DFT results

crystal & space group & system & theory & remark & result \\
\hline
amorphous multicomponent oxide with In, Ga and Zn cations in a mole ratio of 3:2:1 & - & hydroxyl's O at an O vacancy holding two H (charge +2) & LAK ΔSCF on r2SCAN geometries & a learned potential made the glass; without the cell's charged background, about 0.2 eV higher per unit of positive charge & mean O 1s core-level binding-energy shift over 8 sites (relative to the O mean in the defect-free film) 1.79 eV; lowest of 8 site-resolved oxygen 1s binding-energy shifts, with the oxygen mean in the defect-free film taken as zero 1.09 eV; XPS binding-energy shift of O 1s from the oxygen average in the defect-free film (highest value among 8 sites) 2.15 eV; ΔBE(O 1s) vs. the defect-free film's O mean, avg. of the 3 sites bonded to 2 In + 1 Ga 1.74 eV; ΔBE(O 1s) vs. the defect-free film's O mean, avg. of the 4 sites bonded to 1 In + 1 Ga 2.01 eV \\
amorphous In2O3 with an amorphous HfO2 overlayer & - & O atom (bonded to 3 In at 2.08 to 2.19 Å; 3.0 Å from the defect's centre; 3.1 Å into the amorphous In2O3 from the interface) at an In vacancy with added 3 H (charge +2; 3.5 Å into the amorphous In2O3 from the interface) in a stack & r2SCAN ΔSCF on HSE06 geometries & atoms' shifts narrowly missed their lab check; one small model of the interface; includes a wider rearrangement of the stack & core-level shift (CLS) of O 1s from its mean binding energy inside the pristine (defect-free) amorphous In2O3 -0.55 eV \\
indium gallium oxide (amorphous, 1 In per 1 Ga) & - & O atom (of a hydroxyl; neighbours Ga at 2.15 Å (which has 5 O), In at 2.16 Å (5 O), In at 2.35 Å (6 O); H at 0.979 Å; 0.98 Å from the defect) at interstitial H (charge +1; as a hydroxyl; nearest metals Ga at 2.5 Å, In at 2.6 Å, In at 2.9 Å, Ga at 3.1 Å and Ga at 3.2 Å) & HSE06 ΔSCF on r2SCAN geometries & a learned potential made the glass; without the cell's charged background, about 0.2 eV higher per unit of positive charge & O 1s XPS binding energy shift vs. the mean over O atoms in the defect-free film 1.35 eV \\
amorphous In-Ga-Zn oxide (In:Ga:Zn = 5:1:6) & - & O atom (neighbours Zn at 2.00 Å (which has 4 O), Zn at 2.06 Å (5 O), Zn at 2.06 Å (4 O), In at 2.14 Å (5 O); 3.92 Å from the defect) at an O vacancy holding one H (charge +1; as H on metal; the missing O was bonded to 1 In and 2 Zn; nearest metals Zn at 1.9 Å, Zn at 2.0 Å, In at 2.3 Å, Zn at 2.8 Å and Zn at 3.1 Å) & r2SCAN ΔSCF & not checked against measurements; a learned potential made the glass; includes a lasting rearrangement of the glass; without the cell's charged background, about 0.2 eV higher per unit of positive charge & O 1s XPS binding energy shift vs. the mean over O atoms in the defect-free film -0.52 eV \\
gallium zinc oxide (amorphous, 1 Ga per 2 Zn) & - & O atom (neighbours Zn at 1.83 Å (which has 3 O), Zn at 1.90 Å (4 O), Zn at 1.98 Å (4 O); 2.98 Å from the defect) at an O vacancy (charge +2; the missing O was bonded to 4 Zn; nearest metals Zn at 1.9 Å, Zn at 2.1 Å, Zn at 2.4 Å, Zn at 3.0 Å and Zn at 3.3 Å) & r2SCAN ΔSCF & not checked against measurements; a learned potential made the glass; without the cell's charged background, about 0.2 eV higher per unit of positive charge & O 1s XPS binding energy shift vs. the mean over O atoms in the defect-free film -0.75 eV \\
amorphous multicomponent oxide with In, Ga and Zn cations in a mole ratio of 2:1:1 & - & random atom, defect-free & r2SCAN ΔSCF & not checked against measurements; a learned potential made the glass & mean O 1s core-level binding-energy shift over 64 sites (relative to the O mean in the defect-free film) 0.00 eV; lowest of 64 site-resolved oxygen 1s binding-energy shifts, with the oxygen mean in the defect-free film taken as zero -0.74 eV; XPS binding-energy shift of O 1s from the oxygen average in the defect-free film (highest value among 64 sites) 1.00 eV; intersite spread in the chemical shift of the O 1s photoelectron binding energy (1σ, 64 sites) 0.37 eV \\
rutile TiO2 & P4_2/mnm, #136 & F_O-V_Ti, charge -3, atom: O with 2 Ti at 1.81 to 1.82 Å, 2.0 Å from the defect & HSE06 ΔSCF on r2SCAN geometries & such values missed their lab check & change in oxygen 1s binding energy from its perfect-crystal value -0.28 eV \\
gallium zinc oxide (amorphous, 5 Ga per 1 Zn) & - & O atom (neighbours Ga at 1.85 Å (which has 4 O), Ga at 1.89 Å (5 O), Ga at 2.06 Å (6 O)), defect-free, quenched sample 6 & LAK ΔSCF on r2SCAN geometries & not checked against measurements; a learned potential made the glass & O 1s XPS binding energy shift vs. the mean over O atoms in the defect-free film -0.43 eV \\
gallium zinc oxide (amorphous, 1 Ga per 5 Zn) & - & O atom (of a hydroxyl; neighbours Zn at 2.01 Å (which has 4 O), Zn at 2.01 Å (4 O), Zn at 2.04 Å (4 O); H at 0.977 Å; 0.98 Å from the defect) at interstitial H (charge +1; as a hydroxyl; nearest metals Zn at 2.4 Å, Zn at 2.5 Å, Zn at 2.6 Å, Zn at 2.6 Å and Ga at 2.8 Å) & HSE06 ΔSCF on r2SCAN geometries & a learned potential made the glass; without the cell's charged background, about 0.2 eV higher per unit of positive charge & O 1s XPS binding energy shift vs. the mean over O atoms in the defect-free film 1.60 eV \\
amorphous SiO2 surface at a coverage of 4.1 F atoms per nm² & - & O atom (bonded to C and Hf; one of 3 alike) of intact adsorbed Hf(OMe)4, coverage 0.69 per nm² & r2SCAN ΔSCF on r2SCAN+rVV10 geometries & not checked against measurements; one small patch, and a learned potential made the glass; the surface is metastable, as it has a lower form; at best metastable, as a reacted form is lower & O 1s BE shift (ref. O bound to C and Hf in Hf(OMe)4 vapor) 0.69 eV; initial-state part of the O 1s shift (relative to O bonded to C and Hf in gaseous Hf(OMe)4) 1.25 eV; final-state (screening) part of the O 1s shift (relative to O bonded to C and Hf in gaseous Hf(OMe)4) -0.56 eV \\
indium gallium oxide (amorphous, 1 In per 2 Ga) & - & O atom (neighbours Ga at 1.84 Å (which has 5 O), Ga at 1.94 Å (5 O), Ga at 2.16 Å (4 O); 2.45 Å from the defect) at an O vacancy holding two H (charge 0; as two H on metals; the missing O was bonded to 3 Ga; nearest metals Ga at 1.9 Å, Ga at 2.3 Å, Ga at 2.7 Å, Ga at 3.0 Å and Ga at 3.3 Å) & HSE06 ΔSCF on r2SCAN geometries & not checked against measurements; a learned potential made the glass; includes a lasting rearrangement of the glass & O 1s XPS binding energy shift vs. the mean over O atoms in the defect-free film -0.41 eV \\
amorphous multicomponent oxide with In, Ga and Zn cations in a mole ratio of 5:1:3 & - & O atom (neighbours Ga at 1.86 Å (which has 4 O), In at 2.11 Å (5 O), In at 2.29 Å (5 O), In at 2.53 Å (6 O); 2.48 Å from the defect) at interstitial H (charge -1; as H on metal; nearest metals Zn at 1.7 Å, In at 1.9 Å, Zn at 2.5 Å, Ga at 2.9 Å and In at 3.2 Å) & r2SCAN ΔSCF & not checked against measurements; a learned potential made the glass; usually not the lowest form at this charge; without the cell's charged background, about 0.2 eV higher per unit of positive charge & O 1s XPS binding energy shift vs. the mean over O atoms in the defect-free film 0.24 eV \\
amorphous Al2O3 on amorphous InGaZn4O7 & - & O atom (bonded to 2 Al at 1.77 to 1.82 Å and 1 In at 2.32 Å; bonded to the added In; 1.8 Å into the amorphous Al2O3 from the interface) at In on Al's site (charge 0; 2.1 Å into the amorphous Al2O3 from the interface) in a stack & PBEsol ΔSCF on HSE06 geometries & atoms' shifts narrowly missed their lab check; one small model of the interface & O 1s core-level shift relative to the same atom in the defect-free structure 0.37 eV; initial-state component of the O 1s CLS vs. the same atom in the defect-free cell 0.50 eV; screening part of the defect-induced O 1s core-level shift (same atom, with vs. without the defect) -0.13 eV \\
monoclinic HfO2 & P21/c & F on O's site next to La on Hf's site, charge -2, on the O site with 3 Hf at 2.04 to 2.14 Å, atom: O with 2 Hf at 1.98 to 2.07 Å and 1 La at 2.23 Å, 2.2 Å from the defect & PBEsol ΔSCF on r2SCAN geometries & such values missed their lab check & O 1s XPS chemical shift vs. the equivalent site in the defect-free crystal -0.74 eV; O 1s core-level binding energy shift relative to the average over O sites in the perfect crystal -0.98 eV \\
bare In0.5Ga0.5As(110) & - & O atom (bonded to C, and to Ga of the surface) of intact adsorbed acetic acid, coverage 0.69 per nm² & HSE06 ΔSCF on r2SCAN+rVV10 geometries & not checked against measurements; the alloy is an ordered stand-in; less sure, as electrons probably drifted into a level that the hole pulls down & O 1s binding energy shift relative to O bonded to C in gas-phase AcOH -0.51 eV \\
sandwich of non-crystalline Al2O3 between TaN(001) slabs (oxygen content raised by 4.8 atoms per nm²) & - & O atom (bonded to 3 Al at 1.77 to 2.11 Å; 2.1 Å from the defect's centre; 3.4 Å into the amorphous Al2O3 from the electrode's outer plane) at an O vacancy (2.0 Å into the amorphous Al2O3 from the electrode's outer plane) in a stack & PBEsol ΔSCF on r2SCAN geometries & atoms' shifts narrowly missed their lab check; one small model of the interface; the stack has a lower, rebuilt form; includes a wider rearrangement of the stack; the shift's zero is unsure by a few tenths of an eV & ΔEB(O 1s) relative to the mean EB 3 to 5.5 Å from the metal in amorphous Al2O3 without the defect -0.12 eV; initial-state O 1s binding-energy shift with respect to the mean peak position 3–5.5 Å from the metal in amorphous Al2O3 without the defect 0.27 eV; core-hole screening contribution to the O 1s binding energy shift, referenced to the average over sites 3–5.5 Å from the metal in defect-free a-Al2O3 -0.39 eV \\
o-Hf0.5Zr0.5O2 layer with a TiN(111) electrode on each side & - & O atom (bonded to 2 Ti at 2.14 to 2.33 Å and 3 Zr at 2.22 to 2.37 Å; 2.4 Å from the defect's centre; 1.5 Å outside the electrode's outer plane that the polarization points towards) at a Ti vacancy (in the electrode's outer plane that the polarization points towards) in a stack & r2SCAN ΔSCF & atoms' shifts narrowly missed their lab check; one small model of the interface; atoms move off their sites; the stack's own moments are left out & O 1s core-level shift relative to the same atom in the defect-free structure 0.00 eV \\
hydroxyl-covered monoclinic ZrO2(-111) with a bridging OH density of 4.5 × 10¹⁴ cm⁻² & - & O atom (bonded to C and Si, and to Zr of the surface; accepting an H bond from O) of intact adsorbed SiMe3(OEt), coverage 0.75 per nm² & HSE06 ΔSCF on r2SCAN+rVV10 geometries & not checked against measurements; a bond of the surface opens & core-level O 1s binding-energy shift (relative to O bonded to C and Si in gaseous SiMe3(OEt)) 0.38 eV \\
ZrSiO4 & I41/amd & vacancy of Zr next to interstitial H, charge -1, atom: O with 1 H at 0.98 Å, 1 Si at 1.64 Å and 1 Zr at 2.31 Å, 1.0 Å from the defect & PBEsol ΔSCF on r2SCAN geometries & such values missed their lab check & change in oxygen 1s binding energy from its perfect-crystal value 1.22 eV \\
a-SiO2 on a-InGaZnO4 (model 2) & - & O atom (bonded to 3 Si at 1.77 to 1.78 Å; 2.0 Å from the defect's centre; 5.9 Å into the amorphous SiO2 from the interface) at an O vacancy (charge +2; 5.7 Å into the amorphous SiO2 from the interface) in a stack & HSE06 ΔSCF & atoms' shifts narrowly missed their lab check; one small model of the interface; atoms move off their sites; includes this model's interface dipole & core-level shift (CLS) of O 1s from its mean binding energy inside the pristine (defect-free) amorphous InGaZnO4 5.05 eV \\
Al2O3/GaN(0001) interface & - & O atom (bonded to 1 H at 1.00 Å, 1 Al at 1.84 Å and 1 Ga at 1.93 Å; bonded to the added H; 0.8 Å into the amorphous Al2O3 from the interface at the Ga face (0001) of GaN) at an O vacancy with added 2 H (charge +4; 1.7 Å into the amorphous Al2O3 from the interface at the Ga face (0001) of GaN) in a stack & PBEsol ΔSCF on HSE06 geometries & atoms' shifts narrowly missed their lab check; one small model of the interface; the glass has partly ordered; includes a wider rearrangement of the stack; the passivant doesn't stay bonded at the defect & O 1s core-level shift relative to the same atom in the defect-free structure 2.98 eV; initial-state component of the O 1s CLS vs. the same atom in the defect-free cell 2.76 eV; screening part of the defect-induced O 1s core-level shift (same atom, with vs. without the defect) 0.22 eV \\
wurtzite BeO & - & V_O-H_i, charge -3, atom: O with 3 Be at 1.52 to 1.57 Å, 2.1 Å from the defect & PBEsol ΔSCF on r2SCAN geometries & such values missed their lab check & change in oxygen 1s binding energy from its perfect-crystal value -3.31 eV \\
SiO2 on Si(110) & - & O atom (bonded to 1 P at 1.61 Å and 1 Si at 1.63 Å with an angle of 153°; bonded to the added P; 1.8 Å into the amorphous SiO2 from the interface) at a Si dangling bond (backed by two O and one Si) with P in place of the Si (charge 0; 1.5 Å into the amorphous SiO2 from the interface) in a stack & PBEsol ΔSCF on HSE06 geometries & atoms' shifts narrowly missed their lab check; one small model of the interface & core-level shift (CLS) of O 1s from its mean binding energy inside the pristine (defect-free) amorphous SiO2 -0.56 eV; initial-state component of the O 1s binding-energy shift, referenced to the average peak position inside the pristine a-SiO2 0.41 eV; O 1s CLS, screening part (ref. mean line inside defect-free a-SiO2) -0.97 eV \\
amorphous multicomponent oxide with In, Ga and Zn cations in a mole ratio of 10:1:1 & - & O atom (neighbours Ga at 1.84 Å (which has 4 O), Zn at 1.87 Å (4 O), In at 2.12 Å (5 O); 3.0 Å from the defect) at interstitial H (charge -1; as H on metal; nearest metals In at 1.8 Å, In at 2.8 Å, Zn at 2.9 Å, Ga at 3.2 Å and In at 3.2 Å) & HSE06 ΔSCF on r2SCAN geometries & not checked against measurements; a learned potential made the glass; usually not the lowest form at this charge; includes a lasting rearrangement of the glass; without the cell's charged background, about 0.2 eV higher per unit of positive charge & O 1s XPS binding energy shift vs. the mean over O atoms in the defect-free film -0.03 eV \\
amorphous multicomponent oxide with In, Ga and Zn cations in a mole ratio of 1:1:4 & - & O atom (of those within 4 Å) whose 1s level changes most at an O vacancy (charge 0) & r2SCAN ΔSCF & not checked against measurements; a learned potential made the glass; some sites may ionize in a larger cell; some sites include a lasting rearrangement of the glass & mean O 1s core-level binding-energy shift over 25 sites (relative to the O mean in the defect-free film) 0.01 eV; lowest of 25 site-resolved oxygen 1s binding-energy shifts, with the oxygen mean in the defect-free film taken as zero -0.61 eV; XPS binding-energy shift of O 1s from the oxygen average in the defect-free film (highest value among 25 sites) 0.70 eV; intersite spread in the chemical shift of the O 1s photoelectron binding energy (1σ, 25 sites) 0.35 eV; ΔBE(O 1s) vs. the defect-free film's O mean, avg. of the 5 sites bonded to 1 Ga + 3 Zn 0.14 eV; ΔBE(O 1s) vs. the defect-free film's O mean, avg. of the 3 sites bonded to 2 In + 2 Zn 0.25 eV \\
α-Al2O3 & R-3c, #167 & Ga_Al-Y_Al, charge -2, atom: O with 2 Al at 1.74 to 1.75 Å and 1 Y at 2.15 Å, 2.1 Å from the defect & PBEsol ΔSCF on r2SCAN geometries & such values missed their lab check & change in oxygen 1s binding energy from its perfect-crystal value -2.55 eV \\
model 4 of SiO2 on polar 4H-SiC surfaces & - & O atom (bonded to 2 Si at 1.64 to 1.66 Å with an angle of 129°; 4.9 Å from the defect's centre; 1.0 Å into the amorphous SiO2 from the interface at the Si face (0001) of 4H-SiC) at a regular C-C bond with added 2 H (charge 0; 0.6 Å into the 4H-SiC from the interface at the Si face (0001) of 4H-SiC) in a stack & PBEsol ΔSCF on HSE06 geometries & atoms' shifts narrowly missed their lab check; one small model of the interface; the named bond stays whole, and another breaks & O 1s core-level shift relative to the same atom in the defect-free structure 0.00 eV; initial-state component of the O 1s CLS vs. the same atom in the defect-free cell 0.00 eV; screening part of the defect-induced O 1s core-level shift (same atom, with vs. without the defect) 0.00 eV \\
hydroxylated hexagonal La2O3(0001), with 10.0 OH per nm² & - & surface O atom (bonded to 2 La, and to Hf of the adsorbate; 0.2 Å below the adsorbate-free surface's top heavy atom) beside the adsorbed product of the step O-Hf(NMe2)3* + H2O → O-Hf(NMe2)2(OH)* + HNMe2 (earlier: Hf(NMe2)4 binds at O-H and loses NMe2 as HNMe2), coverage 0.83 per nm² & HSE06 ΔSCF on r2SCAN+rVV10 geometries & its lab check passed, but had no case like this; one of several forms of this termination; the surface is metastable, as it has a lower form; the substrate's O line converged slowly; the product may have lower forms; a little less sure, as it converged slowly & XPS chemical shift of O 1s from the substrate component 0.34 eV \\
amorphous In-Ga-Zn oxide (In:Ga:Zn = 2:1:3) & - & O atom (neighbours Zn at 1.93 Å (which has 4 O), Zn at 1.95 Å (4 O), Zn at 2.00 Å (4 O), In at 2.22 Å (5 O)), defect-free, quenched sample 5 & LAK ΔSCF on r2SCAN geometries & not checked against measurements; a learned potential made the glass & O 1s XPS binding energy shift vs. the mean over O atoms in the defect-free film -0.28 eV \\
clean Ru(0001) surface & - & O atom (bonded to C, and to Ru of the surface; accepting an H bond from O) of intact adsorbed 2,2,6,6-tetramethyl-3,5-heptanedione (enol), coverage 0.63 per nm² & r2SCAN ΔSCF on r2SCAN+rVV10 geometries & not checked against measurements & core-level O 1s binding-energy shift (relative to O bonded to C in gaseous Hthd, after adding the adsorbate-free surface's work function) -1.41 eV; initial-state part of the O 1s shift (relative to O bonded to C in gaseous Hthd, after adding the adsorbate-free surface's work function) 1.38 eV; final-state (screening) part of the O 1s shift (relative to O bonded to C in gaseous Hthd, after adding the adsorbate-free surface's work function) -2.79 eV \\
monoclinic ZrO2(010) between TiN(001) electrodes with 5.5 more O per nm² & - & O atom (bonded to 3 Zr at 2.10 to 2.26 Å and 1 Y at 2.25 Å; bonded to the added Y; 4.5 Å into the monoclinic ZrO2(010) from the electrode's outer plane) at Y on Zr's site (2.9 Å into the monoclinic ZrO2(010) from the electrode's outer plane) in a stack & LAK ΔSCF on r2SCAN geometries & atoms' shifts narrowly missed their lab check; one small model of the interface; the shift's zero is unsure by a few tenths of an eV & O 1s core-level shift relative to the mean binding energy 3 to 5.5 Å from the metal in defect-free monoclinic ZrO2(010) 0.20 eV \\
indium zinc oxide (amorphous, 5 In per 1 Zn) & - & O atom (neighbours In at 2.07 Å (which has 5 O), In at 2.07 Å (6 O), In at 2.26 Å (6 O), In at 2.48 Å (6 O); 2.74 Å from the defect) at an O vacancy (charge +2; the missing O was bonded to 1 In and 2 Zn; nearest metals In at 2.2 Å, Zn at 2.3 Å, Zn at 2.5 Å, In at 3.2 Å and In at 3.7 Å) & HSE06 ΔSCF on r2SCAN geometries & not checked against measurements; a learned potential made the glass; without the cell's charged background, about 0.2 eV higher per unit of positive charge & O 1s XPS binding energy shift vs. the mean over O atoms in the defect-free film 0.28 eV \\